r2SCAN run on inverse spinel NiCo2O4 in Imma, No. 74 finished: maximum local magnetic moment = 2.51 Bohr magnetons, magnetization = 0.35 T, abs(P(EF)) = 100 %, E(lowest non-FM order) − E(FM) = -104 meV per magnetic atom [measured: NiCo2O4 (spinel, Fd-3m): saturation moment per atom = 0.179 μB]
HSE06 run on Y3Cu8MgO16 in P1 finished: maximum local magnetic moment = 0.70 Bohr magnetons, magnetization = 0.04 T, E(lowest non-FM order) − E(FM) = -2 meV per magnetic atom
r2SCAN run on titanium niobium oxide (Ti4NbO5) in P4/mmm, No. 123 finished: maximum local magnetic moment = 0.25 Bohr magnetons, magnetization = 0.00 T, abs(P(EF)) = 0.00 %, E(lowest non-FM order) − E(FM) = -4.4 meV per magnetic atom
r2SCAN run on indium niobium oxide (InNb2O6) in P42/mnm, No. 136 (remark: the magnetic order is undecided) finished: maximum local magnetic moment = 0.23 Bohr magnetons, magnetization = 0.11 T, abs(P(EF)) = 51 %, E(lowest non-FM order) − E(FM) = 0.0 meV per magnetic atom
r2SCAN run on intermetallic Lu3ZrHgTl3 in P4mm, No. 99 (remark: the magnetic order is undecided) finished: maximum local magnetic moment = 0.20 Bohr magnetons, magnetization = 0.01 T, abs(P(EF)) = 4 %, E(lowest non-FM order) − E(FM) = -1 meV per magnetic atom
r2SCAN run on Cr2MoCN2 in P63mc finished: maximum local magnetic moment = 2.35 Bohr magnetons, magnetization = 0.00 T, abs(P(EF)) = 0.00 %, E(lowest non-FM order) − E(FM) = -115.2 meV per magnetic atom
r2SCAN+U run on titanium oxide (Ti3O5) in Cmc21, No. 36 finished: maximum local magnetic moment = 0.66 Bohr magnetons, magnetization = 0.00 T, E(lowest non-FM order) − E(FM) = -6 meV per magnetic atom
r2SCAN+U run on nickel cobalt oxide (Ni4CoO8) in R-3m, No. 166 finished: maximum local magnetic moment = 2.60 Bohr magnetons, magnetization = 0.09 T, E(lowest non-FM order) − E(FM) = -107 meV per magnetic atom
r2SCAN run on sodium calcium oxide (Na4Ca2O) in P-3m1, No. 164 (remark: the magnetic order is undecided) finished: maximum local magnetic moment = 0.07 Bohr magnetons, magnetization = 0.05 T, abs(P(EF)) = 18 %
r2SCAN run on LaMnAsO6 in P312, No. 149 finished: maximum local magnetic moment = 2.48 Bohr magnetons, magnetization = 0.00 T, E(lowest non-FM order) − E(FM) = -3 meV per magnetic atom
r2SCAN+U run on potassium nickel cobalt oxide (KNi2CoO6) in P1, No. 1 finished: maximum local magnetic moment = 0.99 Bohr magnetons, magnetization = 0.00 T, E(lowest non-FM order) − E(FM) = -16 meV per magnetic atom
r2SCAN+U run on nickel manganese oxide (Ni2MnO4) in Cmmm, No. 65 finished: maximum local magnetic moment = 2.67 Bohr magnetons, magnetization = 0.49 T, E(lowest non-FM order) − E(FM) = -73 meV per magnetic atom